Computed values

Calculations on a (110) film of AlSb (about 8 Å thick) with HSE06 (remark: doubtful: this k-mesh is coarse for a metal) yield a vacuum work function of 5.12 eV.

With optB88-vdW, we obtain for a (11-20) film of CaAl2Si2 (about 8 Å thick, with Y for the outermost Ca) a vacuum work function of 4.11 eV.

With PBEsol, we obtain for the fcc Sn (111) surface (8.2 Å thick film) a vacuum work function of 3.72 eV. As measured, Sn (phase not stated) has a work function of 4.42 eV (polycrystal, not well substantiated, contact potential difference).

Calculations on the CoGePtSi (010) surface (space group No. 26) (12.1 Å thick film) with optB88-vdW yield a vacuum work function of 4.60 eV.

With r2SCAN, we obtain for the (010) surface of Ti5Nb (space group Cm) (7.1 Å film) a vacuum work function of 3.31 eV.

With AM05, we obtain for a slab cut parallel to the (110) plane of CdLa (t ≈ 11 Å, outermost Cd atoms replaced with Zn) a vacuum work function of 2.13 eV.

With PBE, we obtain for the MoN2Ta (10-10) surface (space group No. 164) (5.0 Å thick film) a vacuum work function of 4.63 eV.

With PBE, we obtain for the CuLa2Si (110) surface (space group No. 123) (7.7 Å thick film) a vacuum work function of 3.25 eV.

With optB88-vdW, we obtain for a freestanding sheet of ordered W0.5Mo0.5Te2 (space group No. 31) (2L) a vacuum work function of 4.67 eV.

With PBEsol, we obtain for the CHfOZr (11-20) surface (space group No. 160) (9.7 Å thick film) a vacuum work function of 3.18 eV.

With LDA, we obtain for the CSi3 (11-20) surface (space group No. 156) (10.1 Å thick film) a vacuum work function of 4.70 eV.

Calculations on a slab cut parallel to the (10-10) plane of PtTe2 (t ≈ 14 Å, outermost Te atoms replaced with Se) with PBEsol yield a vacuum work function of 5.24 eV.